{"compound": "zinc-blende GaAs", "space_group": "F-43m", "system": "As on Ga's site next to interstitial H, charge -1, atom: As with 3 Ga at 2.41 Å and 1 As at 2.96 Å, 3.0 Å from the defect", "method": "PBEsol ΔSCF on r2SCAN geometries", "remark": "such values missed their lab check; one k-point can split like atoms by about 0.3 eV", "As 3d core-electron binding energy shift (ΔCEBE) relative to the pristine lattice [eV]": -0.80}
{"compound": "Al2O3 on In0.5Ga0.5As(110)", "system": "As atom (bonded to 1 H at 1.52 Å, 2 Ga at 2.48 to 2.56 Å and 1 In at 2.67 Å; 1.1 Å into the In0.5Ga0.5As from the interface) in a stack", "method": "r2SCAN ΔSCF on HSE06 geometries", "remark": "atoms' shifts narrowly missed their lab check; one small model of the interface; the alloy is an ordered stand-in", "ΔBE(As 3d) vs. the In0.5Ga0.5As interior mean [eV]": 0.61}